Computed values

Mg2AsN3 (space group Cmc21, orthorhombic), arsenic-on-magnesium antisite defect
functional: r2SCAN with HSE06 band edges
remark: further charges may be stable
E_ZPL (electron capture, initial charge +3): 2.74 eV
reorganisation energy λ for electron capture by a centre of charge +3: 1.26 eV
mean phonon energy of the q → q − 1 electron-capture transition with q = +3: 49 meV
lower bound to the Huang-Rhys S factor for electron capture at a centre in charge state +3: 25.5
classical nonradiative multiphonon (NMP) barrier for electron capture in charge state +3: 0.43 eV
luminescence band maximum for radiative capture of an electron by the defect with charge +3: 1.48 eV

scheelite-type yttrium orthotantalate, yttrium-on-tantalum antisite defect
functional: HSE06
remark: further charges may be stable
(2−/0) level relative to the valence band maximum: 1.31 eV
(2−/0) level's depth below the conduction band minimum: 4.75 eV

Pt0.143Hf0.857Se2 (space group P-3m1, trigonal), substitutionally disordered alloy
functional: r2SCAN+rVV10
energy of mixing: 31.5 meV/atom
interaction parameter Ω: 0.772 eV per shared site
net magnetic spin moment μ_spin: 0.00 μB/atom
mass density: 7.55 g/cc
volume in excess of the Vegard's law prediction: 0.8 %

(101) CuIn2AsSe2 surface (space group I-4m2, tetragonal), outermost layer Se, subsurface In
functional: r2SCAN+rVV10
vacuum work function: 4.7 eV

monoclinic gallium sesquioxide, complex formed by an oxygen self-interstitial and a sulfur atom occupying an oxygen lattice site
functional: HSE06
remark: S_O–O_i(+2) has rearranged away from the named sites
spin magnetic moment in the +2 charge state: 0 μ_B

Mg5AgIn4 (space group P4/mmm), (001) surface, ending in Mg over In, Mg, In, Mg and Ag
functional: r2SCAN
vacuum work function: 3.9 eV

SrCu2Sb2 (space group P4/nmm, tetragonal), neutral strontium vacancy, Sr-rich regime
functional: r2SCAN
defect formation enthalpy ΔHf: 3.5 eV

Na4PbO4 (sodium orthoplumbate) (space group P-1, triclinic)
functional: r2SCAN
V/N: 15 Å³ per atom

CaAcAgTe3 (space group P21/m), Ac vacancy
functional: r2SCAN+rVV10 with HSE06 band edges
remark: further charges may be stable
(3−/+) level relative to the valence band maximum: 0.40 eV
(3−/+) level's depth below the conduction band minimum: 1.08 eV

(30-1) CeY3S6 surface (space group P21/m, monoclinic), outermost layer S, subsurface 2 S, from the bulk band edges
functional: r2SCAN
E_vac − E_VBM: 5.5 eV

(100) MnIr5Al4 surface (space group P4/mmm, tetragonal), outermost layer Mn0.5Al1.5 (out of MnAl4), subsurface 5 Ir
functional: r2SCAN
vacuum work function: 3.9 eV

Bi3GaS6 (space group Cmc21, orthorhombic), bismuth-on-gallium antisite defect
functional: r2SCAN+rVV10 with HSE06 band edges
remark: further charges may be stable
E_ZPL (electron capture, initial charge +1): 1.49 eV
reorganisation energy λ for electron capture by a centre of charge +1: 0.36 eV
mean phonon energy of the q → q − 1 electron-capture transition with q = +1: 31 meV
lower bound to the Huang-Rhys S factor for electron capture at a centre in charge state +1: 11.7
classical nonradiative multiphonon (NMP) barrier for electron capture in charge state +1: 0.90 eV
luminescence band maximum for radiative capture of an electron by the defect with charge +1: 1.13 eV